According to r²SCAN, RhPdGe2 in No. 26 has a temperature coefficient of resistivity at 300 K of 0.35 % per K, a volume resistivity at 77 K of 8.4 μΩ·cm, a resistivity of a 8 nm nanowire along the most favorable of the three axes at 300 K of 38 μΩ·cm, a current-weighted carrier mean free path ℓ (300 K) of 5.5 nm, a Drude momentum relaxation time at 300 K of 8.2 fs and a Wiedemann–Franz electronic thermal conductivity at 300 K of 16 W m⁻¹ K⁻¹.
According to r²SCAN, Cs2Zr(IO3)6 in R-3 (at 300 K) has a median mean free path of heat-carrying phonons of 14 nm, a median vg of heat-carrying phonons of 1.8 km/s and a median τ of heat-carrying phonons of 7.6 ps.
According to r²SCAN+rVV10, CdS (cadmium monosulfide) in No. 186 has a r.m.s. amplitude of thermal vibration of Cd along the c-axis at T = 298 K of 0.141 Å, a u_rms of Cd perpendicular to c at 298 K of 0.137 Å, a r.m.s. amplitude of thermal vibration of S along the c-axis at T = 298 K of 0.126 Å and a u_rms of S perpendicular to c at 298 K of 0.123 Å.
According to r²SCAN, HoGa3 in No. 221 has a temperature coefficient of resistivity at 300 K of 0.35 % per K, a volume resistivity at 77 K of 2.8 μΩ·cm, a resistivity of a 8 nm nanowire along the most favorable of the three axes at 300 K of 27 μΩ·cm, a current-weighted carrier mean free path ℓ (300 K) of 7.0 nm, a Drude momentum relaxation time at 300 K of 6.2 fs and a Wiedemann–Franz electronic thermal conductivity at 300 K of 50 W m⁻¹ K⁻¹.
At the r²SCAN level, ZnGeTeO6 in No. 149 shows a mass-specific isochoric heat capacity at 298 K of 0.442 J/(g K).
At the r²SCAN and PBEsol+U level, Cu4FeGe2S7 in No. 5 shows a maximum longitudinal piezoelectric stress coefficient of 0.06 C/m², a largest longitudinal piezoelectric modulus d of 0.5 pC/N, a largest shear piezoelectric strain coefficient of 0.8 pC/N, an absolute value of the hydrostatic piezoelectric charge coefficient of 0.5 pC/N, a piezoelectric voltage constant g33 maximized over crystal orientation of 3.8 mV m/N and a max. thickness-mode k² of 0.0 %.
According to r²SCAN, GaP (gallium monophosphide) in No. 136 has a highest phonon frequency ω_max of 414 cm⁻¹, a highest LO phonon frequency at Γ of 414 cm⁻¹, a phonon band centre of 245 cm⁻¹, a Debye temperature from the mean lattice vibrational frequency of 469 K, a maximum phonon gap width Δω_max of 31 cm⁻¹ and an E_ZPE of 45.5 meV/atom. As measured, GaP (F-43m) has a Debye temperature of 436 K (calorimetric, low-temperature limit). As measured, GaP (zincblende, F-43m) has a zone-centre LO phonon of 402 cm⁻¹ (298 K).
According to r²SCAN+U, α-quartz-type ferric orthophosphate in No. 152 has a mass-specific isochoric heat capacity at 298 K of 0.646 J/(g K).
According to r²SCAN+SOC, RhSbSe in No. 198 (remark: The undoped crystal's own electrons and holes change the coefficient by 10 μV/K or more up to 10¹⁹ per cm³ at 900 K, and the second set's often at heavier doping and lower temperature too. Those values hang on the gap, and on giving electrons and holes the same relaxation time. r2SCAN usually makes a gap too narrow. HSE06 gives these bands a gap of 1.13 eV) has an intrinsic carrier concentration ni at T = 600 K of 9.3e+16 cm^-3 and an intrinsic carrier concentration ni at T = 900 K of 2.7e+18 cm^-3.
According to r²SCAN+SOC, p-type conduction in PbSn3Te4 in No. 221 (remark: The undoped crystal's own electrons and holes change the coefficient by 10 μV/K or more up to 10¹⁹ per cm³ at 300 K, up to 10¹⁹ at 600 K and up to 10²⁰ at 900 K, and the second set's often at heavier doping and lower temperature too. Those values hang on the overlap, and on giving electrons and holes the same relaxation time. r2SCAN can close a real gap. HSE06 gives these bands no gap) has a maximum PF/τ at 300 K of 47 ×10¹⁰ W/(m K² s), a maximum PF/τ at 600 K of 100 ×10¹⁰ W/(m K² s) and a maximum PF/τ at 900 K of 140 ×10¹⁰ W/(m K² s).
According to r²SCAN, beta-triboron silicide has a mean force-constant self-term for Si of 239 N/m and a mean force-constant self-term for B of 345 N/m.
According to r²SCAN+SOC, conduction electrons in BaLa2TiN4 in No. 63 has an absolute Seebeck coefficient S(T = 900 K) at doping level N = 1e+18 cm⁻³ of -652 uV/K, an absolute Seebeck coefficient S(T = 900 K) at doping level N = 1e+19 cm⁻³ of -457 uV/K, an absolute Seebeck coefficient S(T = 900 K) at doping level N = 1e+20 cm⁻³ of -264 uV/K and an absolute Seebeck coefficient S(T = 900 K) at doping level N = 1e+21 cm⁻³ of -96 uV/K.
At the r²SCAN level, DyGa6 in No. 125 shows a volume of 19 A^3/atom.
At the HSE06+SOC level, GeAs2 in Pbam shows an intrinsic Seebeck coefficient at 600 K of -537 uV/K and an intrinsic Seebeck coefficient at 900 K of -360 uV/K.
According to HSE, conduction electrons in beta′-diarsenic tritelluride has an absolute Seebeck coefficient S(T = 900 K) at doping level N = 1e+18 cm⁻³ of -201 uV/K, an absolute Seebeck coefficient S(T = 900 K) at doping level N = 1e+19 cm⁻³ of -390 uV/K, an absolute Seebeck coefficient S(T = 900 K) at doping level N = 1e+20 cm⁻³ of -249 uV/K and an absolute Seebeck coefficient S(T = 900 K) at doping level N = 1e+21 cm⁻³ of -98 uV/K.
At the r²SCAN and r²SCAN+rVV10 level, HfTiS4 in No. 10 shows an electronic dielectric constant of 10.8, an ionic part of the relative permittivity of 149, a refractive index n of 3.29, a birefringence Δn of 1.153, a below-bandgap Fresnel reflectance of 0.285 and an electronic dipole polarizability of 22.9 Å³ per formula unit.